Within ωB97X-D3(BJ), gaseous SnH2(NH2)2⁻ (doublet, anion of: diamidodihydridotin) (remark: the ion is at best metastable) is found to have a minimum Hirshfeld spin population on a terminal H atom bonded to the central Sn of 0.03, a maximum Hirshfeld atomic spin population among the single-atom H ligands at the Sn centre of 0.17, a lowest spin population (Hirshfeld) on an individual amido ligand of 0.01 and a max Hirshfeld ρ_spin (one NH2 ligand) of 0.25.